According to LAK, orthorhombic ZrRh5 (Cmmm, orthorhombic) (remark: doubtful: it includes the strain energy of another functional's geometry) has a formation energy of -0.42 eV/atom.
At the OFR2 level, trigonal LiAgVF6 (P312, trigonal) (remark: doubtful: it includes the strain energy of another functional's geometry) shows a formation energy of -2.45 eV/atom.
According to HSE, ZrCu4Cd (F-43m) has a formation energy of -0.15 eV/atom.
According to r²SCAN, cubic PdPt3Ge8 (Pm-3m, cubic) has a formation energy of -0.24 eV/atom.